First-principles data

## α-cristobalite SiO2(101) with 4.9 OCH3 per nm², recoil ejection of O(CH3) from the surface, kick along the outward normal to the group O(CH3) as a whole, which has 1 O-Si bond to the surface and whose O lies 1.83 Å below the highest atom, 1.63 nm² cell at 0 K
r2SCAN results
remark: not checked against measurements
frozen-atom removal energy (to take neutral O(CH3) far away with every atom frozen): 5.42 eV

## clean Cu(111) surface after addition of 1.5 Cl/nm², recoil ejection of CuCl from the surface, kick along the outward normal to the group CuCl as a whole with ligands that it shared with its neighbours, which has 9 Cu-Cu and 2 Cl-Cu bonds to the surface and whose Cu lies 1.84 Å below the highest atom, 0.66 nm² cell at 0 K
PBEsol on r2SCAN geometries results
remark: the same calculation in r2SCAN missed its lab check on differences between elements' cohesive energies
frozen-atom removal energy (to take neutral CuCl far away with every atom frozen): 5.12 eV

## Cl-Ge(100)(2×1) with one Ge-Cl bond on each dimer atom, recoil ejection of GeCl from the surface, kick along the outward normal to the group GeCl as a whole, which has 3 Ge-Ge bonds to the surface and whose Ge lies 2.03 Å below the highest atom, 1.28 nm² cell at 0 K
HSE06 on r2SCAN geometries results
remark: the same calculation in r2SCAN missed its lab check on differences between elements' cohesive energies
frozen-atom removal energy (to take neutral GeCl far away with every atom frozen): 4.87 eV

## Si(111) with a monolayer of H in on-top sites (one per top-layer Si), recoil ejection of H from the surface, kick along the outward normal to the H atom, which has 1 H-Si bond to the surface and is outermost, 1.15 nm² cell at 0 K
HSE06 on r2SCAN geometries results
remark: the same calculation in r2SCAN missed its lab check on differences between elements' cohesive energies
frozen-atom removal energy (to take neutral H far away with every atom frozen): 3.50 eV

## β-Si3N4(0001) with 6.0 F and 6.0 NH per nm², recoil ejection of N from the surface, kick along the outward normal to the N atom, which has 3 N-Si bonds to the surface and lies 1.13 Å below the highest atom, 1.50 nm² cell at 0 K
r2SCAN+rVV10 on r2SCAN geometries results
remark: not checked against measurements
frozen-atom removal energy (to take neutral N far away with every atom frozen): 11.74 eV

## Ru(0001), with a full layer of H in fcc hollows, recoil ejection of H from the surface, kick along the outward normal to the H atom, which has 3 H-Ru bonds to the surface and is outermost, 1.01 nm² cell at 0 K
r2SCAN+rVV10 on r2SCAN geometries results
remark: the same calculation in r2SCAN missed its lab check on differences between elements' cohesive energies
frozen-atom removal energy (to take neutral H far away with every atom frozen): 2.94 eV

## bare TiN(100) slab, recoil ejection of N from the surface, kick along the outward normal to the N atom, which has 5 N-Ti bonds to the surface and is outermost, 0.71 nm² cell at 0 K
PBEsol on r2SCAN geometries results
remark: not checked against measurements
frozen-atom removal energy (to take neutral N far away with every atom frozen): 8.94 eV

## hydrogen-terminated Si0.5Ge0.5 (100) in the 2×1 reconstruction with singly capped dimer atoms, recoil ejection of GeH from the surface, kick 25° from the outward normal at a random open azimuth to the group GeH as a whole, which has 2 Ge-Ge and 1 Ge-Si bonds to the surface and whose Ge lies 1.45 Å below the highest atom, 1.22 nm² cell at 0 K
RPBE on r2SCAN geometries results
remark: not checked against measurements
frozen-atom removal energy (to take neutral GeH far away with every atom frozen): 5.15 eV